r2SCAN+rVV10 with HSE06 band edges predicts that a film of Fm-3m KF(100) on I41/a SrZnF4(001) has a valence offset (film less substrate) of 0.391 eV and a conduction offset (film less substrate) of 1.13 eV.

r2SCAN+rVV10 with HSE06 band edges gives a film of F-43m ZnS(111)A on P63/mmc GaSe(0001) a valence offset (film less substrate) of 0.110 eV and a conduction offset (film less substrate) of 1.72 eV.

r2SCAN+rVV10 with HSE06 band edges predicts that a film of Pnma CaTiO3(001) on P21/c SrNb2O6(010) has a valence offset (film less substrate) of 0.191 eV and a conduction offset (film less substrate) of -0.392 eV.

r2SCAN+rVV10 with HSE06 band edges predicts that a film of Fm-3m NaF(100) on Pnma SrZnO2(101) has a valence offset (film less substrate) of -3.14 eV and a conduction offset (film less substrate) of 1.84 eV.

r2SCAN+rVV10 with HSE06 band edges gives a film of Fm-3m Li2S(110) on F-43m CuBr(110) a valence offset (film less substrate) of -1.14 eV and a conduction offset (film less substrate) of 0.999 eV.

r2SCAN+rVV10 with HSE06 band edges gives a film of Fm-3m RbF(100) on P42/nmc HfO2(100), fit 2 a valence offset (film less substrate) of -2.81 eV and a conduction offset (film less substrate) of -1.38 eV.

r2SCAN+rVV10 with HSE06 band edges gives a film of Fm-3m LiH(100) on Pm-3m PbTiO3(100) a valence offset (film less substrate) of 0.945 eV and a conduction offset (film less substrate) of 2.20 eV.

r2SCAN+rVV10 with HSE06 band edges gives Pm-3m KMgF3(100) on P4/nmm BiOBr(001) a valence offset (film less substrate) of -1.06 eV and a conduction offset (film less substrate) of 5.95 eV.